Relaxed structures from a DFT study of Cu on Ga's site at the Ga core of the Lomer edge dislocation in GaP (F-43m)

They can include metastable forms and reference structures, such as a clean host or a free molecule. Learned potentials proposed many of the starting structures, and made any amorphous part.

The defect in the dipole's cell (CuGa279P280, charge +1, net moment 1 μB), relaxed in r2SCAN:
560
Lattice="19.1433 -19.3605 -1.9294 19.1434 19.3605 1.9258 0 0 15.4207" pbc="T T T"
Ga 19.17 -17.299 -0.001
P 17.366 -15.866 -0.002
P 21.184 -15.917 -0.002
Ga 19.657 -11.769 -0.004
Ga 23.494 -11.801 -0.003
Ga 15.911 -11.67 -0.002
Ga 12.149 -11.507 -0.002
P 25.492 -10.453 -0.003
P 21.594 -10.387 -0.003
P 10.209 -10.254 -0.002
P 14.079 -10.26 -0.002
P 17.82 -10.333 -0.005
Ga 8.302 -6.416 -0.003
Ga 12.127 -6.418 0.002
Ga 15.879 -6.311 -0.002
Ga 19.597 -6.223 -0.002
Ga 23.452 -6.207 -0.003
Ga 27.38 -6.125 -0.003
Ga 31.323 -6.126 -0.003
P 10.216 -5.157 0.001
P 6.461 -5.031 0.01
P 13.959 -5.026 0.005
P 17.662 -4.841 -0.001
P 21.471 -4.827 -0.002
P 25.356 -4.77 -0.003
P 33.348 -4.771 -0.003
P 29.352 -4.656 -0.003
Ga 5.317 -0.784 0.01
Ga 15.102 -0.792 0.002
Ga 1.465 -0.713 0.002
Ga 18.95 -0.715 -0.001
Ga 22.833 -0.67 -0.002
Ga 35.87 -0.67 -0.003
Ga 26.783 -0.576 -0.003
Ga 31.921 -0.575 -0.003
Ga 11.429 -1.177 0.068
Ga 9.015 -1.134 0.059
P 18.787 -18.646 1.926
Ga 17.585 -14.506 1.925
Ga 21.397 -14.548 1.925
P 23.405 -13.197 1.925
P 19.543 -13.136 1.924
P 15.838 -12.993 1.926
Ga 10.21 -8.967 1.927
Ga 14.073 -8.969 1.926
Ga 17.827 -8.998 1.925
Ga 21.601 -8.998 1.925
Ga 25.485 -9.021 1.925
Ga 29.352 -9.031 1.925
P 8.276 -7.705 1.925
P 12.143 -7.707 1.928
P 15.95 -7.626 1.925
P 19.693 -7.591 1.926
P 23.532 -7.611 1.925
P 27.419 -7.562 1.925
Ga 10.208 -3.882 1.934
Ga 6.57 -3.713 1.933
Ga 13.848 -3.717 1.931
Ga 17.472 -3.485 1.926
Ga 21.289 -3.453 1.925
Ga 25.225 -3.372 1.925
Ga 33.478 -3.373 1.925
Ga 29.352 -3.224 1.925
P 8.449 -2.432 1.935
P 4.914 -2.127 1.93
P 15.502 -2.128 1.928
P 19.287 -2.065 1.926
P 23.146 -2.032 1.925
P 35.557 -2.032 1.924
P 27.153 -1.927 1.925
P 31.551 -1.927 1.924
Ga 12.559 1.843 1.934
Ga 7.862 1.851 1.938
Ga 3.886 2.02 1.93
Ga 16.533 2.014 1.927
Ga 20.391 2.059 1.926
Ga 24.176 2.118 1.925
Ga 34.529 2.12 1.924
Ga 27.703 2.574 1.925
Ga 31.003 2.575 1.925
P 10.207 2.991 1.929
P 5.99 3.338 1.929
P 14.428 3.333 1.928
P 18.376 3.441 1.926
P 22.195 3.492 1.926
P 25.759 3.771 1.925
P 32.946 3.772 1.924
P 29.352 4.121 1.925
Ga 8.268 7.424 1.928
Ga 12.146 7.419 1.926
Ga 16.062 7.55 1.923
Ga 19.901 7.585 1.924
Ga 23.65 7.688 1.924
Ga 27.414 7.852 1.924
P 10.208 8.885 1.926
P 14.066 8.902 1.926
P 17.963 8.966 1.924
P 21.738 9.022 1.924
P 25.482 9.099 1.924
Ga 23.68 13.044 1.926
Ga 16.107 13.149 1.926
Ga 19.96 13.133 1.926
P 18.089 14.532 1.926
P 21.899 14.516 1.928
P 11.967 -2.438 1.958
Ga 19.17 -17.299 3.853
P 17.366 -15.866 3.853
P 21.184 -15.916 3.853
Ga 19.658 -11.77 3.853
Ga 23.495 -11.802 3.853
Ga 15.911 -11.67 3.854
Ga 12.149 -11.507 3.854
P 25.492 -10.453 3.852
P 21.595 -10.388 3.853
P 10.208 -10.256 3.854
P 14.079 -10.26 3.854
P 17.822 -10.336 3.854
Ga 8.293 -6.419 3.854
Ga 12.124 -6.417 3.854
Ga 15.879 -6.313 3.854
Ga 19.597 -6.223 3.853
Ga 23.452 -6.207 3.853
Ga 27.38 -6.125 3.852
Ga 31.323 -6.126 3.852
P 10.206 -5.169 3.854
P 6.458 -5.027 3.854
P 13.96 -5.029 3.854
P 17.661 -4.842 3.853
P 21.471 -4.827 3.853
P 25.357 -4.77 3.852
P 33.347 -4.771 3.852
P 29.352 -4.656 3.852
Ga 8.997 -1.179 3.854
Ga 11.417 -1.178 3.854
Ga 5.321 -0.783 3.855
Ga 15.095 -0.789 3.854
Ga 1.466 -0.712 3.855
Ga 18.95 -0.715 3.853
Ga 22.833 -0.67 3.853
Ga 35.87 -0.669 3.852
Ga 26.784 -0.575 3.852
Ga 31.921 -0.575 3.852
P 7.424 0.52 3.854
P 12.991 0.519 3.854
P 3.517 0.67 3.855
P 16.898 0.667 3.853
P 20.773 0.714 3.853
P 24.659 0.785 3.853
P 34.046 0.787 3.851
P 28.232 1.294 3.852
P 30.473 1.295 3.852
Ga 10.206 4.462 3.854
Ga 6.152 4.726 3.854
Ga 14.264 4.72 3.854
Ga 18.164 4.808 3.853
Ga 21.977 4.852 3.853
Ga 25.661 5.092 3.852
Ga 33.044 5.093 3.852
Ga 29.353 5.367 3.852
P 8.248 5.976 3.854
P 12.167 5.973 3.854
P 16.153 6.158 3.854
P 20.017 6.22 3.853
P 23.724 6.366 3.853
P 27.419 6.572 3.852
P 31.285 6.573 3.852
Ga 14.073 10.334 3.854
Ga 17.956 10.355 3.854
Ga 21.732 10.36 3.853
Ga 25.491 10.391 3.851
P 16.028 11.745 3.854
P 23.611 11.732 3.854
P 12.142 11.797 3.854
P 19.866 11.765 3.854
Ga 18.27 15.907 3.854
Ga 22.086 15.876 3.855
P 20.272 17.296 3.854
P 18.788 -18.645 5.781
Ga 17.585 -14.506 5.781
Ga 21.398 -14.548 5.78
P 23.408 -13.2 5.781
P 19.544 -13.137 5.782
P 15.838 -12.993 5.782
Ga 10.21 -8.967 5.782
Ga 14.073 -8.969 5.782
Ga 17.828 -8.997 5.782
Ga 21.601 -8.998 5.78
Ga 25.486 -9.021 5.78
Ga 29.351 -9.03 5.78
P 8.276 -7.705 5.784
P 12.143 -7.707 5.78
P 15.95 -7.626 5.782
P 19.693 -7.591 5.781
P 23.532 -7.611 5.78
P 27.419 -7.562 5.78
Ga 10.208 -3.882 5.775
Ga 6.57 -3.713 5.776
Ga 13.848 -3.718 5.777
Ga 17.472 -3.485 5.78
Ga 21.289 -3.453 5.78
Ga 25.225 -3.372 5.78
Ga 33.478 -3.373 5.78
Ga 29.352 -3.224 5.78
P 8.449 -2.432 5.774
P 11.967 -2.438 5.75
P 4.914 -2.127 5.779
P 15.502 -2.128 5.779
P 19.287 -2.064 5.78
P 23.146 -2.032 5.78
P 35.557 -2.032 5.779
P 27.153 -1.927 5.78
P 31.551 -1.927 5.78
Ga 12.559 1.843 5.774
Ga 7.862 1.851 5.771
Ga 3.886 2.02 5.779
Ga 16.533 2.014 5.78
Ga 20.391 2.059 5.78
Ga 24.177 2.118 5.781
Ga 34.529 2.12 5.779
Ga 27.703 2.575 5.78
Ga 31.003 2.575 5.78
P 10.207 2.991 5.779
P 5.989 3.338 5.78
P 14.428 3.333 5.78
P 18.376 3.441 5.781
P 22.195 3.493 5.781
P 25.759 3.771 5.78
P 32.946 3.772 5.78
P 29.353 4.121 5.78
Ga 8.269 7.424 5.78
Ga 12.146 7.419 5.782
Ga 16.062 7.549 5.785
Ga 19.902 7.585 5.782
Ga 23.651 7.69 5.781
Ga 27.413 7.852 5.78
P 10.209 8.885 5.782
P 14.066 8.902 5.782
P 17.963 8.966 5.784
P 21.738 9.022 5.781
P 25.484 9.101 5.78
Ga 23.682 13.048 5.78
Ga 16.107 13.149 5.782
Ga 19.961 13.135 5.781
P 18.088 14.532 5.781
P 21.898 14.518 5.781
Ga 11.429 -1.177 7.64
Ga 9.016 -1.134 7.649
Ga 19.172 -17.299 7.707
P 17.368 -15.867 7.708
P 21.189 -15.917 7.708
Ga 19.657 -11.769 7.71
Ga 23.495 -11.802 7.708
Ga 15.911 -11.67 7.709
Ga 12.149 -11.507 7.71
P 25.492 -10.454 7.708
P 21.595 -10.388 7.708
P 10.209 -10.254 7.71
P 14.079 -10.26 7.709
P 17.821 -10.333 7.712
Ga 8.303 -6.416 7.711
Ga 12.127 -6.418 7.706
Ga 15.879 -6.311 7.709
Ga 19.597 -6.223 7.708
Ga 23.452 -6.207 7.708
Ga 27.38 -6.125 7.708
Ga 31.323 -6.126 7.707
P 10.216 -5.157 7.707
P 6.461 -5.031 7.699
P 13.959 -5.026 7.703
P 17.662 -4.841 7.707
P 21.471 -4.827 7.708
P 25.356 -4.77 7.708
P 33.348 -4.771 7.707
P 29.352 -4.656 7.707
Ga 5.317 -0.783 7.699
Ga 15.102 -0.792 7.706
Ga 1.465 -0.713 7.708
Ga 18.95 -0.715 7.708
Ga 22.833 -0.67 7.708
Ga 35.87 -0.669 7.706
Ga 26.783 -0.575 7.708
Ga 31.921 -0.575 7.707
P 7.417 0.529 7.699
P 12.999 0.518 7.695
P 3.518 0.671 7.708
P 16.899 0.668 7.707
P 20.772 0.714 7.708
P 24.658 0.785 7.708
P 34.047 0.787 7.707
P 28.232 1.294 7.707
P 30.473 1.295 7.707
Ga 10.205 4.466 7.701
Ga 6.155 4.723 7.707
Ga 14.255 4.703 7.715
Ga 18.16 4.804 7.71
Ga 21.975 4.852 7.709
Ga 25.66 5.092 7.708
Ga 33.045 5.093 7.707
Ga 29.352 5.367 7.708
P 8.247 5.977 7.708
P 12.166 5.97 7.709
P 16.146 6.148 7.714
P 20.014 6.218 7.71
P 23.723 6.366 7.708
P 27.419 6.572 7.708
P 31.285 6.573 7.708
Ga 14.073 10.334 7.71
Ga 17.957 10.357 7.71
Ga 21.733 10.361 7.709
Ga 25.491 10.391 7.71
P 16.028 11.745 7.709
P 23.611 11.733 7.707
P 12.142 11.797 7.709
P 19.866 11.766 7.709
Ga 18.27 15.907 7.708
Ga 22.086 15.876 7.707
P 20.272 17.296 7.708
P 18.79 -18.645 9.636
Ga 17.586 -14.506 9.636
Ga 21.399 -14.549 9.636
P 23.409 -13.201 9.635
P 19.545 -13.138 9.636
P 15.838 -12.994 9.637
Ga 10.213 -8.966 9.638
Ga 14.073 -8.968 9.636
Ga 17.823 -8.991 9.639
Ga 21.6 -8.997 9.636
Ga 25.485 -9.021 9.635
Ga 29.351 -9.031 9.635
P 8.277 -7.704 9.637
P 12.145 -7.703 9.637
P 15.945 -7.617 9.641
P 19.691 -7.59 9.636
P 23.531 -7.611 9.635
P 27.418 -7.562 9.635
Ga 6.553 -3.736 9.627
Ga 13.827 -3.696 9.613
Ga 17.469 -3.487 9.634
Ga 21.287 -3.453 9.635
Ga 25.224 -3.372 9.635
Ga 33.479 -3.373 9.635
Ga 29.351 -3.224 9.635
P 8.473 -2.462 9.552
P 11.955 -2.381 9.563
P 4.918 -2.129 9.629
P 15.502 -2.129 9.633
P 19.284 -2.065 9.635
P 23.144 -2.032 9.635
P 35.559 -2.032 9.634
P 27.153 -1.927 9.635
P 31.551 -1.927 9.635
Ga 12.535 1.788 9.64
Ga 7.893 1.863 9.599
Ga 3.893 2.022 9.63
Ga 16.523 2.006 9.637
Ga 20.387 2.057 9.636
Ga 24.174 2.118 9.636
Ga 34.53 2.12 9.634
Ga 27.702 2.574 9.635
Ga 31.003 2.575 9.635
P 10.205 2.996 9.629
P 6.002 3.333 9.638
P 14.406 3.304 9.645
P 18.368 3.435 9.638
P 22.192 3.491 9.636
P 25.758 3.77 9.635
P 32.946 3.772 9.635
P 29.352 4.121 9.635
Ga 8.269 7.424 9.636
Ga 12.144 7.417 9.637
Ga 16.061 7.548 9.638
Ga 19.901 7.585 9.637
Ga 23.65 7.688 9.636
Ga 27.414 7.852 9.636
P 10.208 8.884 9.637
P 14.065 8.901 9.637
P 17.962 8.966 9.638
P 21.738 9.022 9.636
P 25.482 9.099 9.636
Ga 23.681 13.045 9.635
Ga 16.107 13.15 9.637
Ga 19.961 13.134 9.636
P 18.089 14.532 9.636
P 21.899 14.517 9.633
Ga 10.253 -3.893 9.651
Ga 19.172 -17.299 11.565
P 17.368 -15.867 11.563
P 21.189 -15.917 11.563
Ga 19.658 -11.769 11.563
Ga 23.495 -11.802 11.563
Ga 15.91 -11.67 11.564
Ga 12.149 -11.508 11.564
P 25.492 -10.454 11.563
P 21.595 -10.387 11.563
P 10.209 -10.256 11.564
P 14.079 -10.26 11.564
P 17.821 -10.334 11.564
Ga 8.299 -6.42 11.565
Ga 12.142 -6.416 11.564
Ga 15.86 -6.29 11.564
Ga 19.594 -6.222 11.563
Ga 23.451 -6.207 11.563
Ga 27.379 -6.125 11.563
Ga 31.323 -6.126 11.562
P 10.219 -5.167 11.565
P 6.465 -5.024 11.565
P 13.944 -4.987 11.564
P 17.658 -4.839 11.563
P 21.469 -4.827 11.563
P 25.355 -4.77 11.563
P 33.348 -4.771 11.562
P 29.352 -4.656 11.563
Cu 11.914 -1.518 11.565
Ga 8.542 -1.414 11.565
Ga 5.277 -0.804 11.565
Ga 15.079 -0.803 11.564
Ga 1.463 -0.717 11.565
Ga 18.942 -0.718 11.564
Ga 22.829 -0.671 11.563
Ga 35.871 -0.67 11.562
Ga 26.782 -0.575 11.563
Ga 31.921 -0.575 11.562
P 12.925 0.45 11.564
P 7.445 0.571 11.565
P 3.517 0.682 11.565
P 16.882 0.659 11.564
P 20.765 0.711 11.563
P 24.655 0.785 11.563
P 34.048 0.787 11.562
P 28.232 1.294 11.563
P 30.473 1.295 11.562
Ga 10.201 4.461 11.564
Ga 6.158 4.723 11.565
Ga 14.254 4.701 11.564
Ga 18.159 4.803 11.564
Ga 21.974 4.851 11.564
Ga 25.66 5.091 11.563
Ga 33.045 5.093 11.562
Ga 29.353 5.366 11.563
P 8.248 5.977 11.565
P 12.164 5.967 11.564
P 16.144 6.147 11.564
P 20.013 6.217 11.564
P 23.722 6.364 11.563
P 27.419 6.571 11.563
P 31.285 6.572 11.562
Ga 14.072 10.334 11.564
Ga 17.957 10.357 11.564
Ga 21.733 10.361 11.564
Ga 25.491 10.39 11.564
P 16.028 11.745 11.564
P 23.613 11.734 11.564
P 12.142 11.797 11.564
P 19.867 11.766 11.563
Ga 18.27 15.906 11.564
Ga 22.084 15.869 11.561
P 20.275 17.297 11.562
P 18.788 -18.645 13.491
Ga 17.585 -14.506 13.491
Ga 21.398 -14.549 13.491
P 23.408 -13.2 13.49
P 19.544 -13.138 13.49
P 15.838 -12.994 13.491
Ga 10.213 -8.966 13.491
Ga 14.073 -8.968 13.492
Ga 17.823 -8.991 13.488
Ga 21.6 -8.997 13.49
Ga 25.485 -9.021 13.49
Ga 29.351 -9.031 13.49
P 8.277 -7.704 13.492
P 12.145 -7.703 13.492
P 15.945 -7.617 13.486
P 19.691 -7.59 13.49
P 23.531 -7.611 13.49
P 27.418 -7.562 13.49
Ga 10.252 -3.894 13.479
Ga 6.552 -3.737 13.503
Ga 13.826 -3.696 13.516
Ga 17.469 -3.487 13.493
Ga 21.287 -3.453 13.491
Ga 25.224 -3.372 13.49
Ga 33.479 -3.373 13.49
Ga 29.351 -3.224 13.49
P 4.918 -2.129 13.502
P 15.502 -2.129 13.495
P 19.284 -2.065 13.492
P 23.144 -2.032 13.491
P 35.559 -2.032 13.49
P 27.153 -1.927 13.49
P 31.552 -1.927 13.49
Ga 12.534 1.789 13.488
Ga 7.893 1.864 13.53
Ga 3.894 2.022 13.501
Ga 16.523 2.006 13.491
Ga 20.387 2.057 13.491
Ga 24.174 2.117 13.491
Ga 34.53 2.119 13.49
Ga 27.702 2.574 13.49
Ga 31.003 2.575 13.49
P 10.205 2.996 13.5
P 6.002 3.333 13.492
P 14.406 3.305 13.484
P 18.368 3.435 13.49
P 22.191 3.491 13.491
P 25.758 3.77 13.49
P 32.946 3.771 13.49
P 29.352 4.12 13.49
Ga 8.269 7.424 13.493
Ga 12.144 7.416 13.492
Ga 16.061 7.548 13.49
Ga 19.901 7.585 13.491
Ga 23.65 7.688 13.491
Ga 27.414 7.852 13.49
P 10.208 8.884 13.492
P 14.065 8.901 13.491
P 17.962 8.966 13.491
P 21.738 9.021 13.491
P 25.483 9.099 13.491
Ga 23.682 13.047 13.491
Ga 16.107 13.149 13.492
Ga 19.961 13.133 13.491
P 18.09 14.532 13.491
P 21.9 14.518 13.491
P 8.473 -2.463 13.578
P 11.954 -2.381 13.566
P 7.417 0.529 15.43
P 12.999 0.517 15.434
P 3.518 0.671 15.422
P 16.899 0.668 15.421
P 20.772 0.713 15.419
P 24.658 0.785 15.418
P 34.047 0.787 15.417
P 28.232 1.294 15.418
P 30.473 1.295 15.418
Ga 10.205 4.466 15.428
Ga 6.155 4.723 15.422
Ga 14.255 4.703 15.414
Ga 18.16 4.804 15.417
Ga 21.975 4.851 15.418
Ga 25.66 5.091 15.418
Ga 33.045 5.093 15.417
Ga 29.353 5.366 15.418
P 8.247 5.977 15.421
P 12.166 5.97 15.42
P 16.146 6.148 15.415
P 20.014 6.217 15.418
P 23.722 6.364 15.418
P 27.419 6.571 15.418
P 31.285 6.572 15.417
Ga 14.073 10.334 15.419
Ga 17.957 10.357 15.418
Ga 21.733 10.361 15.417
Ga 25.491 10.39 15.418
P 16.028 11.745 15.419
P 23.613 11.734 15.418
P 12.142 11.797 15.419
P 19.867 11.766 15.419
Ga 18.27 15.905 15.419
Ga 22.084 15.869 15.422
P 20.275 17.296 15.42
